Computed values

With r2SCAN, we obtain for hexagonal tungsten mononitride (P-6m2) a unit cell dimension a of 2.860 angstrom and a unit-cell edge length c of 2.894 angstrom. Measurements on WN (P-6m2) find a = 2.893, c = 2.826 Å (delta, hexagonal).
Calculations on the (010) surface of TiPdSi2 (P21/m) (3.5 Å film) with PBEsol yield an average distance from each atom to its closest neighbor of 2.455 angstrom, a slab thickness between the outermost nuclei of 2.180 angstrom and a shortest interatomic distance of 2.316 angstrom.
Calculations on the (11-20) surface of anti-CdCl2-type yttrium hypocarbide (film 9.0 angstroms in thickness) with r2SCAN yield a DOS within ~0.2 eV of E$_{F}$ of 0.923 states/eV per atom.
With PBE+D3(BJ), we obtain for the (11-20) surface of Al$_{3}$PAs$_{2}$ (P3m1) (film 4.0 angstroms in thickness) a calculated minimum direct band gap of 2.209 eV.
Calculations on 4H-carborundum with HSE06@PBE yield a calculated minimum direct band gap of 4.425 eV. Experiment gives SiC (3C, F-43m) a smallest direct gap of 6.0 eV (298 K).
With LDA, we obtain for InGaBN$_{3}$ (P6$_{3}$/m) an electron effective mass m* of 0.38 m₀.
With PBE, we obtain for an arsenic dopant on a tellurium site (As$_\text{Te}$) (next to 3 Cd and 1 Zn) in ordered Cd$_{0.5}$Zn$_{0.5}$Te (P3m1) (12.5% As substitution) a calculated maximum bandgap in the neighbourhood of the Fermi energy of 0.604 eV and a calculated HOMO-LUMO energy gap ΔE$_{HL}$ of 0.000 eV.
With r2SCAN+rVV10, we obtain for Ga2ScAlO6 (P1) a calculated VBM–CBM gap of 3.83 eV.
With RPBE, we obtain for the (11-20) surface of SrPtAs (P6$_{3}$/mmc) (film 6.3 angstroms in thickness) (remark: doubtful) a DOS within ~0.4 eV of E$_{F}$ of 0.854 states/eV per atom.
Calculations on Nb$_{2}$Se$_{3}$SBr$_{4}$ (Cm) with rev-vdW-DF2 (remark: doubtful: it includes the strain energy of another functional's geometry) yield a NbSe$_{2}$Br$_{2}$–NbS$_{2}$Br$_{2}$ mixing energy (C2/m endmembers as reference) of 5.3 meV atom⁻¹.
Calculations on MgO (magnesium monoxide) (Fm-3m) with r2SCAN+rVV10 yield a calculated maximum bandgap in the neighbourhood of the Fermi energy of 5.707 eV and a calculated HOMO-LUMO energy gap ΔE$_{HL}$ of 5.707 eV. In the lab, it shows a band gap of 8.0 eV (NaCl type).
Calculations on the (010) surface of PtNiGeSi (P2$_{1}$/m) (film 7.1 angstroms in thickness) with LDA yield a DOS within ~0.2 eV of E$_{F}$ of 0.537 states/eV per atom.
With PBEsol, we obtain for Ga2PSb (P-4m2) (under +1% of biaxial strain in the (001) plane) a unit cell dimension a of 4.117 angstrom and a unit-cell edge length c of 5.741 angstrom.
With SCAN, we obtain for ordered ScAuSn$_{0.25}$Ge$_{0.75}$ (P-43m) a volume per atom of 20.4 Å^3/atom.
Calculations on Fe2GeSi (P-6m2) with PBEsol yield a DOS within ~0.4 eV of E$_{F}$ of 0.805 states/eV per atom, an electron spin polarization in an energy window around E$_{F}$ of -58.00 % and a maximum site-projected spin moment of 1.212 Bohr magnetons.
With PBE, we obtain for the (110) surface of Mg2Si (Fm-3m) (4.5 Å film) a calculated minimum direct band gap of 0.558 eV. Experiment gives bulk Mg2Si (antifluorite, Fm-3m) a smallest direct gap of 2.27 eV (E0 transition at k = 0, tentative assignment, electroreflectance).